First-principles data

reaction CH₃CC* + O* → CH₂CC* + OH* on the Co(0001) surface; r2SCAN+rVV10//rev-vdW-DF2 (remark: not checked against measurements); reaction energy at infinite separation of the adsorbed species: 0.39 eV
amorphous SiO₂ surface with an OH density of 4.1 nm⁻², reaction [C6H4N3]* + Ru(EtCp)2 → EtCp* + [C6H4N3]Ru(EtCp) (Ru(EtCp)2 = bis(ethylcyclopentadienyl)ruthenium) at a full inhibitor layer of benzotriazole (bound by benzotriazole + OH* → C6H4N3* + H2O; 2.1 per nm²), A = 1.45 nm² per cell; HSE06-D3(BJ)//r2SCAN+rVV10 (remark: not checked against measurements; a higher saddle may lie on the way; from a constrained structure, not a true saddle; one patch of a glass that a learned potential made; the slab has a lower form); TS energy relative to separated reactants: 3.63 eV; activation barrier from the adsorbed state: 4.73 eV
reaction Ir(NH₂)₂(g) + e⁻ → Ir(NH₂)⁺(g) + NH₂⁻(g) + e⁻; r2SCAN-D4//ωB97X-D3(BJ) (remark: not checked against measurements); thermochemical threshold at 0 K: 11.21 eV
Re at the Mo/TaN coincidence phase boundary, (110) plane of Mo against the N-terminated (0001) plane of WC-type TaN, substitution at the most open Mo site, coverage one solute per 1.05 nm², 15 and 14 surface cells matched, relative rotation 0.4°, TaN strained 1.4% and -0.7%; DFT (r2SCAN) (remark: not checked against measurements; an idealized interface, with no sites tried inside the TaN); solute binding energy relative to a substitutional site in bulk Mo, negative if bound: -0.13 eV
isolated Be⁰–Cd⁰ atom pair, lowest electronic state found, positive when Cd carries the partial positive charge; scalar-relativistic r2SCAN; dipole moment μ at an interatomic distance of 0.9 Å: 0.10 D; dipole moment μ at an interatomic distance of 1 Å: 0.29 D; dipole moment μ at an interatomic distance of 1.1 Å: 0.45 D; dipole moment μ at an interatomic distance of 1.2 Å: 0.58 D; dipole moment μ at an interatomic distance of 1.3 Å: 0.70 D; dipole moment μ at an interatomic distance of 1.4 Å: 0.79 D
SiH4 adsorbed on bare β-Si3N4(10-10), coverage 0.76 per nm², reacted: split into SiH3 (on N) and H (on Si), 1 Si-H bond opened; RPBE-D3//r2SCAN+rVV10 (remark: not checked against measurements; other products may be lower); ΔE_ads, reactive, from the gas phase (exothermic < 0): -3.32 eV
gaseous Nb(NtBu)F2⁺, singlet, cation of: (tert-butylimido)difluoroniobium; ωB97X-D3(BJ); Nb–N interatomic distance: 1.692 Å; Nb(center)–F(ligand) distance: 1.837 Å; angle F-Nb-F: 113 °; angle F-Nb-N: 105 °
amorphous Al2O3 with 7.2 OH per nm², reaction [C8H17S]* + MoO2Cl2 → Cl* + [C8H17S]MoO2Cl at a full inhibitor layer of 1-octanethiol (bound by OctSH + OH* → C8H17S* + H2O; 4.5 per nm²), less one molecule per cell,, 1.11 nm² cell, gas at 10 Pa; transition-state theory on r2SCAN+rVV10 (remark: not checked against measurements; from a constrained structure, not a true saddle; one patch of a glass that a learned potential made; the slab has a lower form; the true top may be higher; with estimated vibrations); k_B T² d ln k/dT for the reaction from the adsorbed state at 400 °C: 0.50 eV; lg(A/s⁻¹) for the forward reaction of the adsorbed reactant, T = 400 °C: 13.2; log k (base 10, k in s⁻¹) for the surface reaction from the adsorbed state at 400 °C: 9.5; log10 of the reverse rate constant in s⁻¹ at 400 °C: 9.9; lg of the reactive collision probability at the surface at 400 °C: -1.7
bare Ru(0001), reaction Ru(C6H6)(chd) → C12H13Ru* + H* (by C-H scission; Ru(C6H6)(chd) = (benzene)(1,3-cyclohexadiene)ruthenium) at a full inhibitor layer of acetylacetone (enol) (bound by Hacac → C5H7O2* + ½ H2; 2.5 per nm²), 1.57 nm² cell, gas at 10 Pa; transition-state theory on r2SCAN+rVV10 (remark: not checked against measurements; an unconfirmed saddle; the inhibitors move aside, over an unknown barrier; with estimated vibrations); k_B T² d ln k/dT for the reaction from the adsorbed state at 250 °C: 1.01 eV; lg(A/s⁻¹) for the forward reaction of the adsorbed reactant, T = 250 °C: 12.9; log k (base 10, k in s⁻¹) for the surface reaction from the adsorbed state at 250 °C: 3.2; log10 of the reverse rate constant in s⁻¹ at 250 °C: 11.4; lg of the reactive collision probability at the surface at 250 °C: -7.3
hydroxylated (111) surface of bixbyite In₂O₃ with a bridging OH density of 3.4 nm⁻², band of the Hf-O stretch of OH bonded to Hf and In (mixed with the In-O stretch of OH bonded to Hf and In; skeletal bend at In bonded to six O; one mode per cell) at the reacting site after the step O-H* + HfCl4 → O-HfCl3* + HCl, in-plane cell area of 1.8 nm²; DFT (PBEsol) (remark: not checked against measurements; the product may have lower forms); infrared intensity per cell for polarization perpendicular to the surface: 1.0 km/mol
low-density a-InGaZnO₄ model with ρ = 4.75 g·cm⁻³, O atom (bonded to 2 Ga and 1 Zn at 1.83 to 1.94 Å), melt-quench model no. 3, without defects; DFT (r2SCAN) (remark: such values missed their lab check; a learned potential made the glass); ¹⁷O C_Q: 4.54 MHz; asymmetry parameter of the nuclear quadrupole interaction: 0.74
gaseous CrCl2, name: chromium dichloride; B2GP-PLYP-D3(BJ)//ωB97X-D3(BJ) (remark: not checked against measurements); adiabatic ionization energy: 9.65 eV; vertical electron affinity (VEA): 2.18 eV; adiabatic electron affinity (AEA): 2.60 eV; anion vertical detachment energy: 2.73 eV
amorphous In-Ga-Zn oxide (In:Ga:Zn = 1:1:2), O atom (bonded to 1 In, 1 Ga and 1 Zn; to 2 In, 1 Ga and 1 Zn without the defect; 2.19 Å from the defect) at an O vacancy (charge +2; the missing O was bonded to 1 In, 1 Ga and 2 Zn; nearest metals Zn at 1.7 Å, In at 2.3 Å, Ga at 2.5 Å, Zn at 3.1 Å and Zn at 3.3 Å); DFT (r2SCAN) (remark: not checked against measurements; a learned potential made the glass; includes a lasting rearrangement of the glass; without the cell's charged background, about 0.2 eV higher per unit of positive charge; with the core hole its sign may differ); O 1s binding energy shift in the initial-state approximation, relative to the O mean in the pristine film: 0.34 eV; initial-state ΔBE(O 1s) vs. the same atom without the defect: 0.56 eV
bare Mo(110) surface, surface Mo atom (bonded to H and 10 Mo, and to C and Mo of the adsorbate; 0.1 Å above the adsorbate-free surface's top heavy atom; one of 2 alike) beside reacted Mo(C6H6)2 (split into C12H11Mo (on Mo) and H (on Mo)), coverage = 0.89/nm2; r2SCAN on r2SCAN+rVV10 geometries (remark: other products may be lower); ground-state q_Bader(Mo): 0.21 e; Bader charge on core-ionised Mo, counting the hole's positive charge: -0.25 e
gas-phase dissociation InMe2(NC4H8)⁺ → InMe2⁺ + NC4H8, ligand: pyrrolidino; ωB97M-V//ωB97X-D3(BJ) (remark: not checked against measurements); E_diss at 0 K: 1.75 eV
V_O near the a-Al₂O₃/a-SiO₂ interface, 2.6 Å into the amorphous Al2O3 from interface 1, total charge +1, reaction: H in the O vacancy → the vacancy + H on a nearby anion; HSE06 + transition-state theory with a kT/h prefactor (remark: one path at one site in one model; not checked against measurements); common logarithm of the forward rate coefficient in s⁻¹, with zero-point correction, at 125 °C: -31.3; common logarithm of the forward rate coefficient in s⁻¹, with zero-point correction, at 400 °C: -13.0